Sc4Sb3Se (Cmmm); r²SCAN+rVV10; magnetization M: 0.00 μB/atom